First-principles data

Q: What does r2SCAN+rVV10 and r2SCAN give for Sr$_{2}$Ca$_{2}$SbAsO (space group I4mm)?
A: The largest longitudinal e is 0.65 C/m², the largest longitudinal d is 8.2 pC/N, the largest shear d is 8.0 pC/N, the size of hydrostatic d is 3.9 pC/N, the largest longitudinal g is 51.0 mV m/N and the largest thickness coupling k2 is 2.9 %.

Q: What does r2SCAN+rVV10 give for Sr$_{2}$SnSbAs (space group P2$_{1}$/m) (at T = 300 K)?
A: The frequency below which heat is carried in 100 nm grains (50%) is 42 cm-1 and the frequency below which heat is carried in 100 nm grains (90%) is 89 cm-1.

Q: What does r2SCAN+rVV10 give for Sb2S3 (space group P21/c) (at 600 K)?
A: The frequency below which heat is carried (50%) is 36 cm-1 and the frequency below which heat is carried (90%) is 95 cm-1.

Task: estimate the r²SCAN result for ZnGaAlTeSe$_{3}$ (space group P1) (remark: signs depend on the cell's orientation).
Answer: second-harmonic coefficient (d14) 32.3 pm/V, second-harmonic coefficient (d32) 7.46 pm/V, second-harmonic coefficient (d11) 6.56 pm/V, second-harmonic coefficient (d13) 4.59 pm/V, second-harmonic coefficient (d31) -3.72 pm/V and second-harmonic coefficient (d23) -1.61 pm/V

Task: estimate the HSE06 with spin–orbit coupling result for La$_{2}$BiCuS$_{5}$ (space group Pnma).
Answer: undoped Seebeck coefficient (900 K) -108 μV/K

Task: estimate the r²SCAN result for Sc$_{5}$AsS$_{5}$ (space group C2/m).
Answer: plasma energy 3.7 eV, root mean square Fermi speed 0.58 ×10⁶ m/s, states of both spins at Fermi level 0.31 per eV per atom, electron phonon coupling lambda 0.26, transport electron phonon coupling 0.32 and phonon energy below which half of the transport coupling lies 25 meV

Q: What does HSE06 with spin–orbit coupling give for electrons in Mg2Ta2O7 (space group P-1)?
A: The highest power factor over relaxation time (300 K) is 12 ×10¹⁰ W/(m K² s), the highest power factor over relaxation time (600 K) is 24 ×10¹⁰ W/(m K² s) and the highest power factor over relaxation time (900 K) is 27 ×10¹⁰ W/(m K² s).

Q: What does HSE06 with spin–orbit coupling give for holes in the valence band of Ba$_{2}$Y$_{2}$O$_{5}$ (space group C2/m)?
A: The Seebeck coefficient at 600 K (doping 1e+18 per cm³) is 697 μV/K, the Seebeck coefficient at 600 K (doping 1e+19 per cm³) is 499 μV/K, the Seebeck coefficient at 600 K (doping 1e+20 per cm³) is 303 μV/K and the Seebeck coefficient at 600 K (doping 1e+21 per cm³) is 126 μV/K.